Crystal & Symmetry & Theory & Remark & Total magnetic moment per atom [μB/atom] \\
\hline
BiInO$_4$ & Cmmm, No. 65 & HSEsol & - & 0.0 \\
ZnBe$_3$Se$_4$ & P$\bar{4}$3m, No. 215 & r2SCAN+rVV10 & - & 0.0 \\
BaSrZrSnO$_6$ & F$\bar{4}$3m, No. 216 & DFT-r2SCAN & - & 0.0 \\
Bi$_{14}$Te$_{13}$S$_8$ & R3, No. 146 & HSE06+D3 & - & 0.0 \\
ZrSnO$_4$ & Cmmm, No. 65 & r2SCAN+rVV10 & - & 0.0 \\
Ti$_4$ZnIn$_3$ & P4/mmm, No. 123 & DFT-r2SCAN & - & 0.0 \\
TiFeGe & P-62m & DFT-r2SCAN & - & 0.0 \\
Hf$_4$N$_3$ & R3m, No. 160 & DFT-PBEsol & the magnetic order is undecided & 0.1 \\
Sr$_2$Cr$_3$As$_2$O$_2$ & I4/mmm, No. 139 & r2SCAN+rVV10 & - & 0.0 \\
Rb$_2$Y$_2$B$_2$TeO$_{10}$ & P2$_1$/c, No. 14 & DFT-r2SCAN & - & 0.0 \\
Zr$_8$V$_{15}$SbO$_{56}$ & R3, No. 146 & DFT-r2SCAN & - & 0.0 \\
FeTiSbO$_6$ & P4$_2$nm, No. 102 & r2SCAN+U & - & 0.0 \\
Nb$_8$Mn & I4/mmm, No. 139 & DFT-r2SCAN & - & 0.2 \\
FeIn11Mo12O48 & Cmmm & r2SCAN+U & the magnetic order is undecided & 0.1 \\
AlS & R3m & HSE06+D3 & - & 0.0 \\
Cu$_4$Al & P2$_1$3, No. 198 & DFT-r2SCAN & - & 0.0 \\
BaCuSiTe3 & Pc & r2SCAN+rVV10 & - & 0.0 \\
La$_2$RhSi$_3$ & P6/mmm, No. 191 & DFT-r2SCAN & - & 0.0 \\
CaTa$_2$C$_3$ & P$\bar{3}$m1, No. 164 & DFT-r2SCAN & - & 0.0 \\
LaCuOSe & P4/nmm, No. 129 & DFT-r2SCAN & - & 0.0 \\
VSi$_{23}$O$_{48}$ & C2, No. 5 & DFT-r2SCAN & the magnetic order is undecided & 0.0 \\
SrTmF5 & C2/c & DFT-r2SCAN & 4f moments left out & 0.0 \\
Sc$_4$Rh$_7$Ge$_6$ & Im$\bar{3}$m, No. 229 & DFT-r2SCAN & - & 0.0 \\
Ca$_3$Fe$_{12}$Ti$_{16}$VO$_{48}$ & R3, No. 146 & r2SCAN+U & the magnetic order is undecided & 0.3 \\
Ti$_2$CS & P6$_3$/mmc, No. 194 & r2SCAN+rVV10 & - & 0.0 \\
NaSCN & Pnma, No. 62 & DFT-r2SCAN & - & 0.0 \\
CaGe & Cmcm, No. 63 & DFT-r2SCAN & - & 0.0 \\
Zn$_2$TeS & P3m1, No. 156 & r2SCAN+rVV10 & - & 0.0 \\
Mg$_3$Ti$_9$O$_{20}$ & Cm, No. 8 & DFT-PBEsol & the magnetic order is undecided & 0.0 \\
In31WTe16S32 & Cm & r2SCAN+rVV10 & the magnetic order is undecided & 0.0 \\
In26BN27 & F-43m & r2SCANh & - & 0.0 \\
V$_3$Cr$_3$Ge$_2$ & R32, No. 155 & DFT-r2SCAN & the magnetic order is undecided & 0.1 \\